compound  space group  system  method  remark  result
reaction cymene* + O* → cyclo[C(CH(CH2)(CH3))CHCHC(CH3)CHCH]* + OH* on Ru(10-15)  -  cymene: p-cymene  optB88-vdW//rev-vdW-DF2  not checked against measurements  reaction energy relative to isolated adsorbed species, without coadsorbate interactions 0.00 eV
OsSi  Pm-3m, #221  off-stoichiometric, +0.2 at.% Si  PBEsol + dilute-defect thermodynamics  the same calculation in r2SCAN missed its lab check on diffusion in compounds  effective diffusion activation energy at 300 °C, Os-site vacancy mechanism, E_f + Em 4.58 eV; effective diffusion activation energy at 300 °C, Si-site vacancy mechanism, E_f + Em 4.50 eV; Ea = E_f + Em for diffusion mediated by Os antisite-vacancy pairs at 300 °C, effective value 10.11 eV; Ea = E_f + Em for diffusion mediated by Si antisite-vacancy pairs at 300 °C, effective value 3.33 eV; Q_eff (300 °C, Si interstitial, formation + migration) 5.58 eV